Simulation summary

BaPdS2 (space group Cmcm), (110) surface, 5.7 Å film by mTASK -> electron affinity χ 1.9 eV
barium yttrium iron oxide Ba₃YFe₂O₉ (space group P3̄m1), v(Ba)⁰ (site 1 of 2), 30-atom cell by PBEsol+DMFT -> max. long-lived d moment (PM state) 3.067 μB, largest instantaneous d-electron local moment 3.308 μB
scheelite-type LiBiF₄, (101) face, 9.6 Å film by LDA (remark: doubtful: it includes the strain energy of another functional's geometry) -> γ_surf 1.0 J m-2
Zr5Ge4 (space group P63/mcm), Ti substituting for Zr (7-fold site), 1 in 20 by r²SCAN -> lattice parameter a 8.299 angstrom, lattice parameter c 5.708 angstrom, average distance from the dopant site to its 7 nearest neighbors 2.797 angstrom, relative variation of the volume per atom -0.807 %